Simulation summary

We ran HSE06+D3 on BrH2I3Y2 (space group P-6m2) (15% unlike-species pairs, P3m1 ordering) and found that its calculated band gap is 3.78 eV.
We ran SevenNet-l3i5 (machine-learned potential) on AsBa2Br (space group R-3m) and found that its volume is 39.2 Å³ per atom.
When Ni7V (space group Fm-3m) is calculated with DFT-LDA, the magnetic moment is 0.10 μB per atom.
When Zr3Rh2Ga4 (space group P-6) (at 8 GPa) is calculated with r2SCAN meta-GGA, the density of states within about 0.2 eV of the Fermi level is 0.317 states/eV per atom.
When ordered Ga0.75Al0.25P (space group Cm) is calculated with PBEsol+D3, the calculated smallest direct gap is 1.426 eV.
When ordered K0.25Rb0.75I (space group Cmmm) is calculated with DFT (PBEsol), the shear modulus (Hill average) is 5.44 GPa, the Young's modulus (Hill average) is 14.08 GPa, the Poisson's ratio (Hill average) is 0.293, the longitudinal speed of sound in a polycrystal is 2.295 km/s and the transverse speed of sound in a polycrystal is 1.242 km/s.
When AuNi3S (space group Pm-3m) is calculated with WC (remark: doubtful), the density of states within about 0.2 eV of the Fermi level is 0.579 states/eV per atom.
When B6Co2HfTi (space group C2/m) (pressure: 10 GPa) is calculated with r2SCAN meta-GGA, the longest distance from Co to its first shell of neighbours is 2.245 Å and the change in volume is -3.400 %.
We ran mBEEF on Mo2RuTi2 (space group I4/mmm) (ε = +2.4% along [100], all other strain components zero) and found that its density of states within about 0.2 eV of the Fermi level is 0.477 states/eV per atom, its energy relative to the unstrained cell is 8.996 meV/atom and its uniaxial stress, positive in tension is 9.630 GPa.
When B2 CoGa (space group Pm-3m) ((111)-plane biaxial strain: +1.5%) is calculated with HSE06 hybrid DFT, the calculated band gap is 0.00 eV.
We ran PET-OMat-S (machine-learned potential) on CoCu6Pt (space group P-6m2) (in the CoPtNi6 lattice) and found that its elastic constant C44 is 52.92 GPa, its Poisson's ratio (Hill average) is 0.367, its longitudinal speed of sound in a polycrystal is 5.168 km/s, its transverse speed of sound in a polycrystal is 2.368 km/s and its elastic Debye temperature is 351.8 K.
We ran PBE0 on Cl6MgZn2 (space group C2/m) (-2.25% (001) biaxial strain, out-of-plane dimension fixed) and found that its calculated smallest direct gap is 6.915 eV.